[hybrid DFT (HSE06)] m-ZrO2, missing O atom next to a N-on-O substitution, charge 0, spin 1/2, on the O site with 4 Zr at a mean 2.21 Å and the O site with 3 Zr at a mean 2.09 Å, about C1 symmetry, nucleus: Zr with 6 O at 2.08 to 2.28 Å and 1 N at 2.21 Å, 6.23 Å from the atom with the most spin: net spin on the atom (in its Voronoi cell) = 0.008 electrons, net s spin on the atom (in its PAW sphere) = 0.002 electrons, net d spin on the atom (in its PAW sphere) = 0.005 electrons
[r2SCAN on HSE06 geometries] 4H-SiC, O interstitial next to a F interstitial, 4H polytype, charge 0, spin 1/2, about Cs symmetry, nucleus: F with 2 Si at 1.80 to 2.06 Å, part of the defect, 2.09 Å from the atom with the most spin (remark: this charge is never the stable one): net spin on the atom (in its Voronoi cell) = 0.040 electrons
[DD-PBE0 on HSE06 geometries] baddeleyite-type HfO2, W interstitial, charge +1, spin 1/2, about C1 symmetry, nucleus: Hf with 7 O at 2.07 to 2.31 Å and 1 W at 2.59 Å, 2.59 Å from the atom with the most spin: net spin on the atom (in its Voronoi cell) = 0.010 electrons
[r2SCAN on HSE06 geometries] C (Fd-3m), F on C's site, charge 0, spin 3/2, about C3v symmetry, nucleus: C with 4 C at 1.54 to 1.55 Å, 2.53 Å from the atom with the most spin, mean of 3 alike (remark: a state with opposed spins is lower; not HSE06's ground state): net spin on the atom (in its Voronoi cell) = 0.019 electrons
[hybrid DFT (HSE06)] diamond cubic Si (Fd-3m), Au on Si's site, charge 0, spin 1/2, about C1 symmetry, nucleus: Si with 3 Si at 2.33 to 2.38 Å and 1 Au at 2.44 Å, 3.97 Å from the atom with the most spin (remark: not the lowest state that a search found; the ground state is unsure): net spin on the atom (in its Voronoi cell) = 0.175 electrons, net s spin on the atom (in its PAW sphere) = 0.009 electrons, net p spin on the atom (in its PAW sphere) = 0.066 electrons, net d spin on the atom (in its PAW sphere) = 0.002 electrons
[DD-PBE0 on HSE06 geometries] corundum (Al2O3), N-on-O substitution next to a N-on-O substitution, charge +1, spin 1/2, about C1 symmetry, nucleus: Al with 4 O at 1.76 to 2.22 Å and 2 N at 1.86 to 2.05 Å, 2.05 Å from the atom with the most spin: net spin on the atom (in its Voronoi cell) = 0.022 electrons
[r2SCAN on HSE06 geometries] β-Si3N4 (P63/m, #176), P-on-Si substitution next to a P-on-Si substitution, charge +1, spin 1/2, about C1 symmetry, nucleus: Si with 4 N at 1.72 to 1.73 Å, 2.89 Å from the atom with the most spin (remark: this charge is never the stable one): net spin on the atom (in its Voronoi cell) = 0.032 electrons
[PBEsol on HSE06 geometries] α-quartz SiO2, F interstitial next to a Ge-on-Si substitution, charge 0, spin 1/2, about C1 symmetry, nucleus: Si with 4 O at 1.60 to 1.63 Å, 2.93 Å from the atom with the most spin (remark: HSE06, which gave the structure, may spread the hole too far): net spin on the atom (in its Voronoi cell) = 0.000 electrons